Computed values

formula; system; method; remark; ΔP_min, lowest principal value of the transition-state elastic dipole tensor less the orientational average of the ground-state one (P > 0 for expansion) [eV]; ΔP2 (ΔP1 ≤ ΔP2 ≤ ΔP3), principal values of the saddle-point elastic dipole minus the orientation-averaged ground-state dipole, positive = expansive [eV]; largest principal value of the saddle-point elastic dipole tensor relative to the orientationally averaged ground-state dipole tensor (positive for lattice expansion) [eV]
4H-SiC; cobalt diffusing interstitially, path: the lowest for long-range travel within one plane, charge +1; hybrid DFT (HSE06); "the supercell may bias an open shell's anisotropy; not checked against measurements"; -0.6; 9.1; 17.8